DFT (LDA) run on a bilayer of H-WSTe (Te-W-S from the bottom) on WSe2 in AbA BcB stacking, sites lettered from the bottom, anions in capitals, strained to a common lattice (remark: not checked against measurements) finished: d_int (distance between the layers' facing atomic planes) = 3.329 Å, Δφ (electrostatic potential in vacuum, above minus below) = -1300.1 mV, rigid-layer shear mode frequency = 14.1 cm^-1, wavenumber of the rigid-layer breathing mode = 24.4 cm^-1
r2SCAN-D4/SMD//B3LYP-D4 run on the aqueous cleavage of the Si-Si bond of Si(OH)-Si across the dimer of a nine-atom cage cut from Si(100) and capped with H (a cluster model of silicon) by water, 3 further explicit waters, in pure water, direct path with no adduct (remark: this method missed its lab check; the change with temperature is unreliable; a lower path may exist) finished: log10 of the reaction rate per bond in 1/s from the Eyring equation for pure water at 80 °C = 1.6, log10 of the reaction rate per bond in 1/s from the Eyring equation for pure water at 160 °C = 2.1